compound  space group  case  theory  remark  result
monoclinic HfO2  P21/c  S on O's site, site 4e at 0.43 0.17 0.66, in the growth that favours it most  r2SCAN with HSE06 band edges  further charges may be stable  formation energy at the VBM for charge state +4 -4.40 eV; formation energy at the VBM for charge state +3 -2.60 eV; formation energy at the VBM for charge state +2 -1.65 eV; formation energy at the VBM for charge state +1 0.62 eV; formation energy at the VBM for charge state 0 2.17 eV; formation energy at the VBM for charge state -1 7.83 eV
Ba2Sn3O8  C2/m  (110) surface, ending in O over O and Ba  DFT-r2SCAN  -  O surface-atom displacement along the outward normal, referenced to the slab center -0.40 Å
monoclinic strontium calcium tin telluride (SrCa2SnTe4)  P2/m, No. 10  (1 1 1) surface plane, terminated by SrCa2SnTe4 over SrCa2SnTe4, from the bulk band edges  r2SCAN+rVV10  -  ionization energy 4.53 eV
hexagonal LaCO3F  P-62m, No. 189  Mg substituting for La (Mg_La), optimal growth conditions for forming the defect  r2SCAN with HSE06 band edges  further charges may be stable; The perfect crystal gains by a distortion that a defect or a carrier set off in another calculation, so it is probably unstable at 0 K, and these numbers are for the undistorted form  formation energy for EF in the middle of the band gap 0.48 eV
orthorhombic strontium scandium oxide (SrSc2O4)  Pnma, No. 62  -  DFT-r2SCAN  -  distance between the nearest scandium and oxygen atoms 2.08 Å; distance between the nearest strontium and oxygen atoms 2.52 Å
orthorhombic intermetallic NiPd4Al  Cmmm, No. 65  (1 1 0) surface plane, terminated by Pd over Al and, on the other side, terminated by Pd over Ni  DFT-r2SCAN  -  mean E_surf 1.83 J/m2; mean direction-averaged surface stress (tensile positive) 1.4 N/m
BaPt2P3  P21/c  C on P's site, site 4e at 0.46 0.15 0.17, in the growth that favours it most  r2SCAN with HSE06 band edges  further charges may be stable  formation energy for EF in the middle of the band gap 2.12 eV
tetragonal zirconium nickel arsenide (ZrNi4As2)  P42/mnm, No. 136  (1 1 0) surface plane, terminated by a half layer of Ni over Ni2As  DFT-r2SCAN  -  work function φ 4.57 eV
triclinic silver phosphide (AgP15)  P-1, No. 2  Se substituting for P (Se_P), lattice site 2i, frac. coords [0.37, 0.55, 0.63]  DFT-HSE06  -  ε(+/0) − Ev 1.28 eV; Ec − ε(+/0) 0.36 eV; ε(0/-) − Ev 1.30 eV; Ec − ε(0/-) 0.34 eV
cubic magnesium silicide (MgSi23)  Pm-3n, No. 223  (1 1 0) surface plane, terminated by 2 Si over 2 Si, Si and Si and, on the other side, terminated by Si over Si and 2 Si  DFT-r2SCAN  -  mean E_surf 1.16 J/m2; mean direction-averaged surface stress (tensile positive) -0.6 N/m
orthorhombic mercury cadmium selenide (HgCd3Se4)  Pmn21, No. 31  N substituting for Se (N_Se), 2a site, fractional coordinates 0, 0.83, 0.13, growth limit where the defect forms most readily  r2SCAN+rVV10 with HSE06 band edges  -  formation energy at the VBM for charge state +3 5.01 eV; formation energy at the VBM for charge state +2 4.31 eV; formation energy at the VBM for charge state -1 4.50 eV
tetragonal Pb3O4  -  neutral Pb vacancy (V_Pb), 8h position, fractional coordinates 0.15, 0.16, 0, under lead-rich conditions  DFT-r2SCAN  -  Δμ_tot 0.0 μ_B
tetragonal sodium indium tin sulfide (NaInSnS4)  I-4, No. 82  Sn antisite on the In site (Sn_In), optimal growth conditions for forming the defect  r2SCAN+rVV10 with HSE06 band edges  -  formation energy at the VBM for charge state +1 -1.78 eV; formation energy at the VBM for charge state -1 2.80 eV
orthorhombic rubidium silver aluminum arsenide (Rb2AgAlAs2)  Ibam, No. 72  -  r2SCAN+rVV10  -  E_form -0.55 eV per atom
double perovskite ReCoCa2O6  -  -  r2SCAN+U  -  energy above the convex hull 0.0 meV atom⁻¹; crystallographic density Dx 6.06 g/cm^3; formation enthalpy with spin-orbit coupling -2.429 eV per atom
tetragonal TiSrO3  -  Cl hopping between interstitial positions, charge state -1  RPA+ on HSE06's orbitals  this method missed its lab check  migration energy barrier for 3D percolation 1.68 eV
orthorhombic intermetallic RhGa3  Cmcm, No. 63  (1 1 1) surface plane, terminated by Ga over Ga and Ga  DFT-r2SCAN  -  work function φ 4.30 eV
rutile TiO2  -  C substituting for O (C_O)  r2SCAN with HSE06 band edges  further charges may be stable  zero-phonon energy for hole capture at a centre of charge -2 2.16 eV; structural relaxation energy after a defect of charge -2 captures a hole 0.70 eV; ⟨ħω⟩ (h⁺ capture, initial q = -2) 68 meV; lower bound on the HR factor for hole capture at charge -2 10.3; ΔEb (classical, nonradiative hole capture, q = -2) 0.76 eV; free-to-bound emission peak (radiative hole capture, initial q = -2) 1.46 eV
orthorhombic calcium aluminum phosphide (Ca3AlP3)  Pnma, No. 62  C substituting for P (C_P), Wyckoff position 4c at (0.04, 0.25, 0.35), growth conditions giving the defect its lowest formation energy  r2SCAN with HSE06 band edges  further charges may be stable  formation energy for EF in the middle of the band gap 1.86 eV
orthorhombic Ag2ZrSe2O6F2  Cmce, No. 64  Al substituting for Zr (Al_Zr), chemical potentials set by the host's decomposition products  r2SCAN with HSE06 band edges  further charges may be stable  formation energy at the VBM for charge state 0 2.46 eV; formation energy at the VBM for charge state -1 3.63 eV
m-NbLaO4  -  O vacancy (V_O), Wyckoff site 8f, x = 0.15, y = 0.29, z = 0.66  r2SCAN with HSE06 band edges  further charges may be stable  number of unpaired electrons (q = +2) 0.00; number of unpaired electrons (q = +1) 1; number of unpaired electrons (q = 0) 0.00
tetragonal intermetallic Cu3Al  P4/mmm, No. 123  (1 1 1) surface plane, terminated by Cu3Al over Cu3Al  DFT-r2SCAN  -  specific surface energy 1.47 J/m2
Ga7BN8  Cm  C on N's site, site 4b at 0.08 0.28 0.53, in the growth that favours it most  r2SCAN with HSE06 band edges  -  formation energy for EF in the middle of the band gap 1.54 eV
bulk 2H-MoS2  -  vacancy-mediated Cl diffusion on the S sublattice, charge state +1  DFT-HSE06  In r2SCAN, at the highest saddle, a mostly empty level lies below the host's valence edge, so the defect may not quite hold this charge there  ΔEm for migration in the (0 0 1) plane 3.11 eV; maximum saddle-point energy of jumps in which the solute moves 3.11 eV
BaHf(BO3)2  R-3c  K on Ba's site  r2SCAN with HSE06 band edges  further charges may be stable  number of unpaired electrons (q = 0) 1; number of unpaired electrons (q = -1) 0.00
YOF  R-3m  C migration by the interstitial mechanism, rhombohedral, charge +4  DFT-r2SCAN  In r2SCAN a form with the displaced host atom further from the guest, or the host further rearranged, lies up to 0.2 eV below the lowest compact form; In r2SCAN the search met a form with two or more host atoms on other elements' sites, 1.8 eV under the path's top  ΔEm for migration in the (0 0 1) plane 1.39 eV
monoclinic intermetallic Sr3Cu2Ga4  C2/m, No. 12  (1 0 0) surface plane, terminated by Sr over Ga  DFT-r2SCAN  -  work function φ 2.72 eV
hexagonal intermetallic YAgSn  P63mc, No. 186  (10-10) surface plane, terminated by AgSn over 2 Y  DFT-r2SCAN  -  specific surface energy 1.37 J/m2
cation-ordered wurtzite WZn3N4  -  N vacancy (V_N), site 2a: 0 0.14 0.62  DFT-HSE06  further charges may be stable  ε(-/2-) − Ev 3.36 eV; Ec − ε(-/2-) 0.48 eV
monoclinic GeSi2O6  C2/c, No. 15  Al substituting for Ge (Al_Ge)  r2SCAN with HSE06 band edges  further charges may be stable  number of unpaired electrons (q = 0) 1; number of unpaired electrons (q = -1) 0.00
NbMoS4  Pm  -  r2SCAN+rVV10  -  layer thickness between outermost atomic planes 3.13 Å; single-layer strain on separation from the parent crystal 0.0 %; bulk interlayer spacing 6.06 Å; shortest interlayer contact distance d_min 3.49 Å
tetragonal aluminum silicide (Al8Si)  I4/mmm, No. 139  (1 0 0) surface plane, terminated by a half layer of Al2Si over 3 Al  DFT-r2SCAN  -  work function φ 4.08 eV